DFT results

compound	symmetry	system	functional	result
hexagonal Ag-Zn compound AgZn<sub>5</sub>	P-62m	-	PBEsol+D3(BJ)	electronic DOS in a window of about ±0.2 eV centered on the Fermi energy 0.161 states/eV per atom
AlB2N2P	Imm2	-	HSE06 hybrid DFT	electronic DOS in a window of about ±0.2 eV centered on the Fermi energy 0.092 states/eV per atom
BaNiGa2	Cmcm	+1.12% shear strain between [001] and [010]	HSE06 hybrid DFT	electronic DOS in a window of about ±0.2 eV centered on the Fermi energy 0.431 states/eV per atom; strain energy 0.195 meV per atom; shear stress 0.237 GPa
hexagonal TaWN<sub>2</sub> (tantalum tungsten nitride)	P-6m2	-	GGA-PBEsol	electronic DOS in a window of about ±0.2 eV centered on the Fermi energy 0.409 states/eV per atom; mean carrier speed at the Fermi energy 5.564 10⁵ m/s
hexagonal Ca-In-Sn compound CaInSn	P6<sub>3</sub>/mmc	at 2 GPa	PBEsol+D3(BJ)+SOC	electronic DOS in a window of about ±0.2 eV centered on the Fermi energy 0.348 states/eV per atom
hexagonal Zr-Ru-Cd compound Zr<sub>6</sub>RuCd<sub>2</sub>	P-62m	-	DFT-LDA	electronic DOS in a window of about ±0.2 eV centered on the Fermi energy 1.056 states/eV per atom
tetragonal Nb-Al-Mo compound NbAlMo<sub>6</sub>	P4/mmm	+3% biaxial strain in the (001) plane	rVV10	electronic DOS in a window of about ±0.2 eV centered on the Fermi energy 0.996 states/eV per atom
tetragonal Rh-Co-Pt compound RhCo<sub>6</sub>Pt	P4/mmm	-4.5% biaxial strain in the (100) plane	GGA-PBEsol	electronic DOS in a window of about ±0.2 eV centered on the Fermi energy 1.209 states/eV per atom; spin polarization near E<sub>F</sub> -46.18 %; maximum spin magnetic moment on a single atom 1.733 μB; average in-plane normal stress (+ tensile, − compressive) -17.86 GPa